Simulation summary

crystal  space group  functional  formation energy [eV/atom]
RuPSe  P2₁/c, #14  r2SCAN  -0.5